Calculated properties

With r2SCAN+rVV10, we obtain for C16H6O10Ti2 in I4122 (at 300 K) a lattice thermal conductivity κL of an individual 100 nm crystallite along the c axis of 1.9 W/m-K.

With HSE06, we obtain for Rh replacing Hf (Rh_Hf) in amorphous Hf0.3333O0.6667 (mean across sites) (remark: this method failed its lab check; a learned potential made the glass) an acceptor level (0/−1) above Ev of 1.89 eV, an acceptor level (0/−1) below Ec of 3.77 eV, a double acceptor level (−1/−2) above Ev of 3.24 eV and a double acceptor level (−1/−2) below Ec of 2.41 eV.

With r2SCAN+rVV10, we obtain for the 197Au Mössbauer spectrum of Rb6AuI3Cl2 in C2/m an electric quadrupole splitting at the gold nucleus of -0.32 mm/s, a Vzz(Au) of -2.90 ×10²¹ V/m² and an electric field gradient asymmetry η at the gold nucleus of 0.55.

Calculations on orthorhombic Zr6TiRh5 in Immm, no. 71 with r2SCAN+SOC yield a m_orb(Ti) for M ∥ c of -0.025 μ_B and a Ti orbital moment for magnetization along the a axis of -0.026 μ_B.

With r2SCAN+SOC, we obtain for tetragonal LaFeGeN in P4/nmm, no. 129 a MAE/V of -0.042 MJ/m³ and an anisotropy energy E_ani of -0.017 meV per magnetic atom.

Calculations on vanadium replacing Zr in rhombohedral BZO (BaZrO3) in R-3c, no. 167 with r2SCAN with HSE06 band edges yield a full width at half maximum of the emission band at 300 K for hole capture at charge 0 of 0.65 eV.

With r2SCAN with HSE06 band edges, we obtain for Co replacing Ba (Co_Ba) in rhombohedral barium titanium oxide in R3m, no. 160 (remark: this method failed its lab check on such levels) a double donor level (+2/+1) above Ev of 1.56 eV.

With r2SCAN+U, we obtain for monoclinic chromium orthovanadate (CrVO4) in C2/m, no. 12 a stiffness matrix element C25 of -2.9 GPa.

With r2SCAN, we obtain for orthorhombic barium nitridoborate (Ba3B2N4) in P212121, no. 19 an electron polaron effective mass of 3.6 m0.

With DD-RSH-CAM, we obtain for Ti on Mg's site in MgZn7Se8 in F-43m (remark: further charges may be stable) a zero-phonon transition energy for hole capture by the q = 0 defect of 1.72 eV, a Franck-Condon shift dFC for capture of a hole by a center of charge 0 of 0.34 eV, a mean energy of the phonons coupled to hole capture by a centre of charge 0 of 26 meV and a full width at half maximum of the emission band at 300 K for hole capture at charge 0 of 0.32 eV.

With r2SCAN+SOC, we obtain for orthorhombic TiCoPtCu in Pmmm, no. 47 a MAE/V of 0.53 MJ/m³ and an anisotropy energy E_ani of 0.17 meV per magnetic atom.

With HSE06+SOC, we obtain for electrons in Sr2Ca2Bi2S in I4/mmm a maximum PF/τ at 600 K with a Seebeck coefficient of at least 100 μV/K in magnitude of 9.2 ×10¹⁰ W/(m K² s) and a maximum PF/τ at 900 K with a Seebeck coefficient of at least 100 μV/K in magnitude of 22 ×10¹⁰ W/(m K² s).

With r2SCAN, we obtain for CoRh2Ir in Cm an Ir NQCC (absolute value) of 74.9 MHz and a highest pure quadrupole resonance frequency of iridium of 38.3 MHz.

With r2SCAN+U, we obtain for FrCuMnF6 in P-1 a density of states effective mass for electrons of 5.5 m0, a conduction-band effective DOS at 300 K of 3.2e+20 per cm³, a separation between the lowest conduction band and the next one of the same spin of 0.33 eV, an exchange splitting between the conduction band minima of the two spin channels of 0.08 eV, an effective hole mass of 22 m0 and a hole density-of-states effective mass of 11 m0.

With r2SCAN, we obtain for trigonal Fe7ZnAl4 in P-3m1, no. 164 a ρλ product along the least favorable axis of 13.8 ×10⁻¹⁶ Ω m² and a degree of spin polarization of the current of 87 %.

With HSE06+SOC, we obtain for tetragonal CuZn2InSe4 in I-42m, no. 121 an intrinsic Seebeck coefficient at 900 K of -542 μV K⁻¹.